DFT results

- low-density amorphous InGaZnO₄ (4.75 g/cm³), O atom (bonded to 1 In, 1 Ga and 2 Zn; 3.14 Å from the defect) at an O vacancy holding two H (charge 0; as two H on metals; the missing O was bonded to 2 In and 1 Ga; nearest metals Ga at 1.9 Å, In at 2.3 Å, In at 2.3 Å, In at 3.5 Å and Zn at 4.0 Å): r2SCAN (remark: such values missed their lab check; a learned potential made the glass) NQCC C_Q for ¹⁷O -3.42 MHz, quadrupolar asymmetry parameter ηQ 0.75